formula, symmetry, system, method, result
HfTaSi, "P4/nmm, no. 129", -, DFT-LDA, density of states within about 0.2 eV of the Fermi level 0.411 states/eV per atom
Pb2SnSiAs4, "I-4, no. 82", in the unit cell of Cd2SnSiAs4, HISS, density of states within about 0.2 eV of the Fermi level 0.189 states/eV per atom
HfPdCuSn2, "I-4m2, no. 119", -, DFT-LDA, density of states within about 0.2 eV of the Fermi level 0.368 states/eV per atom
ZrNi4Cu, "F-43m, no. 216", -, MS-B86bl, density of states within about 0.2 eV of the Fermi level 0.562 states/eV per atom
V2TaNbC4, "Pmmm, no. 47", -, HSE06 hybrid DFT, density of states within about 0.2 eV of the Fermi level 0.366 states/eV per atom
MoPt3, Pmmn, "+1.6% biaxial strain in the (100) plane, other dimensions held", GGA-PBEsol, "density of states within about 0.2 eV of the Fermi level 0.754 states/eV per atom; energy relative to the unstrained cell 16.03 meV/atom; mean in-plane stress, positive in tension 10.13 GPa"
Ti6O, Cmmm, -, HSE12, density of states within about 0.2 eV of the Fermi level 0.402 states/eV per atom
Sc3GaN, "Pm-3m, no. 221", -, HSE06 hybrid DFT, density of states within about 0.2 eV of the Fermi level 0.360 states/eV per atom
ScZrRuFe, "F-43m, no. 216", (001) in-plane biaxial strain of -1.5%, HSE06 hybrid DFT, "density of states within about 0.2 eV of the Fermi level 0.374 states/eV per atom; mean Fermi velocity 7.336 10⁵ m/s; energy relative to the unstrained cell 8.224 meV/atom; mean in-plane stress, positive in tension -5.675 GPa"
VRh, "P2/m, no. 10", -, vdW-DF3-opt2, density of states within about 0.2 eV of the Fermi level 0.746 states/eV per atom
TiMoS2Te2, "P-6m2, no. 187", -, r2SCAN+rVV10+SOC, "density of states within about 0.2 eV of the Fermi level 0.784 states/eV per atom; largest spin moment on one atom 0.068 μB; largest orbital moment on one atom, in size 0.008 μB"
NbMo, "Amm2, no. 38", -, GGA-PBEsol, density of states within about 0.2 eV of the Fermi level 0.625 states/eV per atom; shear modulus (Hill average) 82.15 GPa; Young's modulus (Hill average) 220.3 GPa; Poisson's ratio (Hill average) 0.341; longitudinal speed of sound in a polycrystal 5.944 km/s; transverse speed of sound in a polycrystal 2.920 km/s